First-principles data

According to transition-state theory on RPBE with r²SCAN+rVV10's prefactor, a Sn adatom on Cu(110) (remark: the same calculation in r2SCAN+rVV10 missed its lab check on barriers; the prefactor is assumed, and may be tenfold off) has an adatom-surface atom exchange rate per path at 25 °C of 1.9e+07 s⁻¹, an adatom-surface atom exchange rate per path at 100 °C of 1.9e+08 s⁻¹, an adatom-surface atom exchange rate per path at 250 °C of 2.6e+09 s⁻¹ and an adatom-surface atom exchange rate per path at 400 °C of 1.1e+10 s⁻¹.